Simulation summary

GAM gives Cd at the In position in intermetallic Rh2PtIn in P4/mmm (on 1 of 8 sublattice sites) an electronic DOS in a window of about ±0.4 eV centered on the Fermi energy of 0.985 states/eV per atom. DFT (LDA) gives S at the Te position (next to 1 Ge and 2 Sb) in a sheet of GeSbTe3 (with 16.7% sulfur) an electronic DOS in a window of about ±0.4 eV centered on the Fermi energy of 0.489 states/eV per atom. DFT-r2SCAN predicts that Hf3Ni4Si4 (hafnium nickel silicide) in Immm has a unit cell dimension a of 3.826 Å, a b-axis length of 6.330 Å and a c of 12.57 Å. HISS predicts that La4Al3GaO12 in P-1 has an average volume per atom of 11 Å3/atom. BEEF-vdW predicts that Y8TeSeS6 in Immm has a theoretical band gap Eg of 0.0 eV. r²SCAN+D4 predicts that a neutral Ga-on-P antisite defect (site 4 of 7) in Ga5Al2P7 (gallium aluminum phosphide) in Cm (42 atoms per supercell, pure elements as reference) has an E_form of 3.3 eV. DFT-HSE06 predicts that K4Ta3BiO12 (potassium tantalum bismuth oxide) in Im-3m has a theoretical largest energy gap near the Fermi level of 2.296 eV and a theoretical energy gap between occupied and unoccupied states of 2.296 eV. DFT-r2SCAN gives Ge at the Ni position in ZrNi2Si2 (zirconium nickel silicide) in I4/mmm (on 1 of 10 sublattice sites) a unit cell dimension a of 3.744 Å, a c of 9.809 Å, an average bond length at the dopant site (4 nearest neighbors) of 2.428 Å and a change in average atomic volume of 1.399 %. DFT-HSE06 predicts that Rb4TeSSe4 in Cm has a theoretical band gap Eg of 1.8 eV. DFT-HSE06 gives a neutral vacant Ga site (site 4 of 4) in Ga3As2Sb in R3 (24-atom host supercell) (remark: doubtful: the moment doesn't fit the electron count, so bands are partly filled on this k-mesh) a theoretical energy gap between occupied and unoccupied states of 0.000 eV, a M_tot per cell of 0.786 Bohr magnetons and a max. atomic spin moment ms of 0.127 Bohr magnetons. DFT-r2SCAN predicts that Nb at the Sc position in intermetallic CaScTiPt2 in I-4m2 (on 1 of 5 sublattice sites) has a unit cell dimension a of 4.430 Å, a c of 10.76 Å, an average bond length at the dopant site (4 nearest neighbors) of 2.535 Å and a change in average atomic volume of -0.442 %. DFT-PBEsol predicts that W at the Ge position (site 2 of 2) in germanium disulfide (GeS2) in Fdd2 (on 1 of 12 sublattice sites) has a substitution energy E_sub of 0.8 eV. vdW-DF-cx predicts that Au3Cu3Ga in P63/m (remark: doubtful: it includes the strain energy of another functional's geometry) has a formation enthalpy of -0.1 eV atom⁻¹. DFT-HSE06 gives a (100)-oriented surface of intermetallic Ru3Ga2Al in Cmmm (4.2 Å slab) a theoretical band gap Eg of 0.0 eV. DFT-PBEsol gives a neutral C interstitial in V2Pt3 in I4/mmm (25-atom cell) an electronic DOS in a window of about ±0.4 eV centered on the Fermi energy of 0.790 states/eV per atom. DFT-r2SCAN predicts that intermetallic AgCu in Cmmm has a theoretical band gap Eg of 0.0 eV. r²SCAN+SOC gives a (010)-oriented surface of intermetallic WRhPt in Imm2 (9.7 Å slab) a work function φ of 4.9 eV. DFT (LDA) gives Al substituting for Rh in MnRh2S4 in I41/amd (1 in 8) a M_tot per cell of 0.000 Bohr magnetons and a max. atomic spin moment ms of 3.986 Bohr magnetons. DFT-PBEsol gives neutral N at an interstitial site in intermetallic Fe9PtPdNi in Amm2 (24-atom host supercell) an electronic DOS in a window of about ±0.4 eV centered on the Fermi energy of 1.202 states/eV per atom, a spin polarization near the Fermi level of -19.12 %, a M_tot per cell of 45.27 Bohr magnetons and a max. atomic spin moment ms of 2.608 Bohr magnetons. TASK predicts that a (11-20)-oriented surface of layered LiRhO2 (9.1 Å slab) has a CBM depth below vacuum of 3.6 eV. DFT-HSE06 predicts that WTa2Ru5 in Fmm2 has a theoretical band gap Eg of 0.0 eV. DFT-r2SCAN gives a (110)-oriented surface of intermetallic Sc2Au3Ag in P4mm (7.4 Å slab) a work function φ of 4.1 eV. MACE-MPA-0 (machine-learned potential) predicts that intermetallic LaNi3Zn2 in Cmcm has a bulk modulus of 77 GPa. DFT-r2SCAN predicts that a neutral Ag-on-Pd antisite in LaPdAg2In4 in R-3m (32-atom cell) has an electronic DOS in a window of about ±0.4 eV centered on the Fermi energy of 0.384 states/eV per atom.